rhombohedral Ga8Cu3Ni2 (space group R-3m, No. 166) by DFT-r2SCAN => bulk modulus 114 GPa
Ba3Sn2P4 (space group P21/c) by r2SCAN+rVV10 => density 4.63 g/cm³, energy above competing phases -35 meV/atom, cohesive energy 4.05 eV/atom
monoclinic HgP (space group C2/m, No. 12) by DFT-r2SCAN => hole mass in the heaviest direction 0.99 mₑ, holes' distance to the next band at their edge 2.38 eV, holes' least distance to the next band, among the states near their edge 0.38 eV, distance from the holes' edge to the other spin's 0.00 eV
monoclinic Al7Cu4TmO16 (space group P2/m, No. 10) by r2SCAN+U => volume 9.8 Å³/atom
tetragonal Ga2Fe3Mn3 (space group P-4m2, No. 115) by DFT-r2SCAN => largest atomic moment 3.55 μB, magnetisation 0.82 T, size of the spin polarisation at Fermi level 32 %, lead of parallel spins over the best other order -39 meV per magnetic atom
monoclinic Li4C3 (space group C2/m, No. 12), (110) facet by DFT-r2SCAN => ionization energy 2.29 eV
Ca7MgZr12O32 (space group Cm), no spin by DFT-r2SCAN => calculated band gap 4.31 eV
tetragonal MnBaPF (space group P4/nmm, No. 129) by r2SCAN+rVV10 => shear modulus 37 GPa, Young's modulus 92 GPa
dimorphite (As4S3) (space group Pnma), (100) surface by r2SCAN+rVV10 => surface energy 0.16 J/m2
BaAs2 (space group Pc) by HSE06 with spin-orbit coupling where it matters, at 300 K => density-of-states mass of the holes in HSE06 2.41 mₑ
trigonal InTiHfN (space group P-3m1, No. 164), (10-11) facet by DFT-r2SCAN => surface energy 1.60 J/m2
K7Al2Sb5 (space group P21/m), (100) surface by DFT-r2SCAN => adsorption energy of whole H2 in r2SCAN -0.06 eV
triclinic Au9Ge2O11N (space group P1, No. 1) by DFT-r2SCAN => formation energy -0.33 eV/atom
monoclinic GaCaO2Cl (space group C2/m, No. 12) by r2SCAN+rVV10 => density-of-states mass of the electrons 0.42 mₑ, density-of-states mass of the holes 18.91 mₑ, electrons' least distance to the next band, among the states near their edge 2.00 eV, electron mass in the lightest direction 0.38 mₑ, electron mass in the heaviest direction 0.51 mₑ, distance from the electrons' edge to the other spin's 0.00 eV
orthorhombic TaAlO4 (space group Pbcn, No. 60) by DFT-HSE06 => calculated least direct gap 5.03 eV
AgIn2SbTe2 (space group I-4m2), (001) surface by HSE06, as a correction to r2SCAN+rVV10 => ionisation energy by HSE06 5.04 eV, electron affinity by HSE06 at the most stable face 4.41 eV